At the r²SCAN level, an H atom (neighbours Zn at 1.76 Å (which has 3 O), In at 1.83 Å (5 O); nearest O at 2.40 and 2.57 Å) at interstitial H (charge -1; as H on metal; nearest metals Zn at 1.8 Å, In at 1.8 Å, Ga at 2.6 Å, Zn at 2.9 Å and Zn at 3.0 Å) in amorphous oxide with a metal composition of In:Ga:Zn = 1:3:2 (remark: such values missed their lab check, which had only other elements; a learned potential made the glass; usually not the lowest form at this charge) shows a ²H NMR quadrupolar coupling parameter C_Q of 0.056 MHz and a η (EFG) of 0.22.
According to r²SCAN, an H atom (neighbours Zn at 1.66 Å (which has 3 O), Ga at 1.71 Å (4 O); nearest O at 2.45 and 2.51 Å) at an O vacancy holding one H (charge -1; as H on metal; the missing O was bonded to 1 In, 1 Ga and 2 Zn; nearest metals Zn at 1.9 Å, Ga at 1.9 Å, In at 2.3 Å, Zn at 2.4 Å and Ga at 3.5 Å) in low-density a-InGaZnO$_4$ (ρ = 5.53 g/cm³) (remark: such values missed their lab check, which had only other elements; a learned potential made the glass; it may ionize in a larger cell; metals trap two of the electrons, and in HSE06 such forms are almost never as stable as charge +1) has a ²H NMR quadrupolar coupling parameter C_Q of 0.090 MHz and a η (EFG) of 0.09.
At the LAK on r2SCAN geometries level, an H atom (of a hydroxyl; nearest O at 0.973 and 2.09 Å; its O has Zn at 2.03 Å (which has 4 O), In at 2.14 Å (6 O), In at 2.44 Å (6 O)) at interstitial H (charge +1; as a hydroxyl; nearest metals Zn at 2.4 Å, In at 2.6 Å, In at 2.6 Å, Ga at 2.9 Å and Ga at 3.0 Å) in amorphous oxide with a metal composition of In:Ga:Zn = 1:2:1 (remark: such values missed their lab check, which had only other elements; a learned potential made the glass) shows a ²H NMR quadrupolar coupling parameter C_Q of 0.274 MHz and a η (EFG) of 0.07.
According to LAK on r2SCAN geometries, an H atom (of a hydroxyl; nearest O at 0.986 and 1.77 Å; its O has Ga at 1.93 Å (which has 4 O), In at 2.17 Å (6 O)) at interstitial H (charge -1; as a hydroxyl; nearest metals Ga at 2.4 Å, In at 2.6 Å, Ga at 2.6 Å, In at 3.0 Å and Zn at 3.1 Å) in amorphous oxide with a metal composition of In:Ga:Zn = 2:3:1 (remark: such values missed their lab check, which had only other elements; a learned potential made the glass; metals trap two of the electrons, and in HSE06 such forms are almost never as stable as charge +1) has a ²H NMR quadrupolar coupling parameter C_Q of 0.223 MHz and a η (EFG) of 0.13.
At the r²SCAN level, an H atom (neighbours In at 1.80 Å (which has 4 O); nearest O at 2.62 and 2.65 Å) at interstitial H (charge -1; as H on metal; nearest metals In at 1.8 Å, Ga at 2.4 Å, In at 2.6 Å, In at 3.2 Å and Zn at 3.4 Å) in amorphous oxide with a metal composition of In:Ga:Zn = 2:1:1 (remark: such values missed their lab check, which had only other elements; a learned potential made the glass; usually not the lowest form at this charge; includes a lasting rearrangement of the glass) shows a ²H NMR quadrupolar coupling parameter C_Q of 0.052 MHz and a η (EFG) of 0.10.
At the r²SCAN level, an H atom (neighbours Zn at 1.58 Å (which has 4 O), Ga at 1.79 Å (4 O); nearest O at 2.38 and 2.43 Å) at interstitial H (charge -1; as H on metal; nearest metals Zn at 1.6 Å, Ga at 1.8 Å, Ga at 2.7 Å, Ga at 3.4 Å and Ga at 3.4 Å) in amorphous oxide with a metal composition of In:Ga:Zn = 1:4:1 (remark: such values missed their lab check, which had only other elements; a learned potential made the glass; usually not the lowest form at this charge) shows a ²H NMR quadrupolar coupling parameter C_Q of 0.069 MHz and a η (EFG) of 0.36.
At the r²SCAN level, an H atom (of a hydroxyl; nearest O at 0.970 and 2.49 Å; its O has Zn at 2.04 Å (which has 4 O), Zn at 2.05 Å (4 O), In at 2.24 Å (6 O)) at interstitial H (charge +1; as a hydroxyl; nearest metals Zn at 2.5 Å, Zn at 2.5 Å, In at 2.8 Å, In at 2.9 Å and In at 3.1 Å) in amorphous In-Zn oxide (In:Zn = 1:1) (remark: such values missed their lab check, which had only other elements; a learned potential made the glass) shows a ²H NMR quadrupolar coupling parameter C_Q of 0.285 MHz and a η (EFG) of 0.03.
According to r²SCAN, an H atom (neighbours Ga at 1.59 Å (which has 3 O), In at 2.03 Å (4 O); nearest O at 2.55 and 2.80 Å) at an O vacancy holding one H (charge +1; as H on metal; the missing O was bonded to 1 In, 1 Ga and 2 Zn; nearest metals Ga at 1.7 Å, In at 2.2 Å, Zn at 2.9 Å, Zn at 3.0 Å and Zn at 3.0 Å) in amorphous oxide with a metal composition of In:Ga:Zn = 3:1:2 (remark: such values missed their lab check, which had only other elements; a learned potential made the glass; includes a lasting rearrangement of the glass) has a ²H NMR quadrupolar coupling parameter C_Q of 0.069 MHz and a η (EFG) of 0.40.
According to LAK on r2SCAN geometries, an H atom (neighbours Ga at 1.62 Å (which has 4 O), Ga at 2.04 Å (4 O), Ga at 2.18 Å (4 O); nearest O at 2.44 and 2.45 Å) at an O vacancy holding one H (charge +1; as H on metal; the missing O was bonded to 3 Ga; nearest metals Ga at 1.7 Å, Ga at 2.0 Å, Ga at 2.0 Å, Ga at 2.9 Å and Ga at 3.1 Å) in Ga$_2$O$_3$ (amorphous) (remark: such values missed their lab check, which had only other elements; a learned potential made the glass) has a ²H NMR quadrupolar coupling parameter C_Q of 0.071 MHz and a η (EFG) of 0.34.
At the r²SCAN level, an H atom (of a hydroxyl; nearest O at 0.979 and 1.88 Å; its O has Ga at 1.99 Å (which has 5 O), Zn at 2.01 Å (4 O), Zn at 2.18 Å (5 O)) at interstitial H (charge +1; as a hydroxyl; nearest metals Zn at 2.4 Å, Ga at 2.5 Å, Zn at 2.7 Å, Zn at 2.7 Å and Zn at 2.7 Å) in amorphous In-Ga-Zn oxide (In:Ga:Zn = 1:1:4) (remark: such values missed their lab check, which had only other elements; a learned potential made the glass; includes a lasting rearrangement of the glass) shows a ²H NMR quadrupolar coupling parameter C_Q of 0.250 MHz and a η (EFG) of 0.01.
At the HSE06 on r2SCAN geometries level, an H atom (neighbours Zn at 1.74 Å (which has 3 O), In at 1.86 Å (4 O); nearest O at 2.63 and 2.63 Å) at an O vacancy holding one H (charge +1; as H on metal; the missing O was bonded to 1 In and 3 Zn; nearest metals Zn at 1.9 Å, In at 2.1 Å, Zn at 2.3 Å, Zn at 2.8 Å and Zn at 3.2 Å) in a-InZnO (In:Zn = 1:3) (remark: such values missed their lab check, which had only other elements; a learned potential made the glass) shows a ²H NMR quadrupolar coupling parameter C_Q of 0.064 MHz and a η (EFG) of 0.27.
According to HSE06 on r2SCAN geometries, an H atom (neighbours In at 1.83 Å (which has 5 O); nearest O at 2.53 and 2.68 Å) at interstitial H (charge -1; as H on metal; nearest metals In at 1.8 Å, Ga at 2.3 Å, Ga at 2.9 Å, In at 3.0 Å and Ga at 3.2 Å) in a-InGaO (In:Ga = 1:1) (remark: such values missed their lab check, which had only other elements; a learned potential made the glass; usually not the lowest form at this charge) has a ²H NMR quadrupolar coupling parameter C_Q of 0.043 MHz and a η (EFG) of 0.17.